Calculated properties

Crystal  Case  Theory  Remark  NQCC C_Q for ¹⁷O [MHz]
amorphous In2O3  O atom (bonded to 3 In; 3.45 Å from the defect) at an O vacancy (charge +2; the missing O was bonded to 4 In; nearest metals In at 2.1 Å, In at 2.1 Å, In at 2.6 Å, In at 3.0 Å and In at 3.5 Å)  HSE06 on r2SCAN geometries  such values missed their lab check; a learned potential made the glass  5.53
In-Ga-O in the amorphous phase (In:Ga at. ratio 2:1)  O atom (bonded to 2 In and 1 Ga at 1.81 to 2.14 Å), melt-quench model no. 7, without defects  LAK on r2SCAN geometries  such values missed their lab check; a learned potential made the glass  5.27
In-Ga-O in the amorphous phase (In:Ga at. ratio 1:2)  O atom (bonded to 1 In and 2 Ga; 2.58 Å from the defect) at interstitial H (charge -1; as H on metal; nearest metals In at 1.9 Å, In at 2.0 Å, Ga at 3.2 Å, Ga at 3.2 Å and In at 3.5 Å)  HSE06 on r2SCAN geometries  such values missed their lab check; a learned potential made the glass; usually not the lowest form at this charge; includes a lasting rearrangement of the glass  5.01
amorphous In-Ga-Zn oxide (In:Ga:Zn = 2:3:1)  O atom (bonded to 2 In and 1 Ga; 2.56 Å from the defect) at an O vacancy with one H 4.2 Å away (charge -1; as H on metal; the missing O was bonded to 2 In and 2 Ga; the metals nearest to the vacant site are In at 1.6 Å, Zn at 1.8 Å, Ga at 1.9 Å, Ga at 3.1 Å and Ga at 3.6 Å)  LAK on r2SCAN geometries  such values missed their lab check; a learned potential made the glass; it may ionize in a larger cell; metals trap two of the electrons, and in HSE06 such forms are almost never as stable as charge +1  4.58
In-Zn-O in the amorphous phase (In:Zn at. ratio 2:1)  O atom (bonded to 2 In and 2 Zn at 1.96 to 2.58 Å), melt-quench model no. 8, without defects  r2SCAN with semicore states  such values missed their lab check; a learned potential made the glass  2.73
In-Ga-O in the amorphous phase (In:Ga at. ratio 1:5)  O atom (bonded to 1 In and 2 Ga; 1.95 Å from the defect) at interstitial H (charge +1; as a hydroxyl; nearest metals Ga at 2.4 Å, Ga at 2.6 Å, Ga at 2.9 Å, Ga at 2.9 Å and In at 3.1 Å)  HSE06 on r2SCAN geometries  such values missed their lab check; a learned potential made the glass; includes a lasting rearrangement of the glass; the sign means little, as η is near 1  -4.35
amorphous Ga2O3  O atom (bonded to 3 Ga; to 4 Ga without the defect; 3.96 Å from the defect) at an O vacancy with one H 2.5 Å away (charge -1; as H on metal; the missing O was bonded to 3 Ga; the metals nearest to the vacant site are Ga at 1.1 Å, Ga at 1.6 Å, Ga at 2.5 Å, Ga at 3.1 Å and Ga at 3.4 Å)  LAK on r2SCAN geometries  such values missed their lab check; a learned potential made the glass; metals trap two of the electrons  3.26
In-Zn-O in the amorphous phase (In:Zn at. ratio 1:5)  O atom (bonded to 1 In and 2 Zn at 1.95 to 2.06 Å), melt-quench model no. 4, without defects  LAK on r2SCAN geometries  such values missed their lab check; a learned potential made the glass  -3.06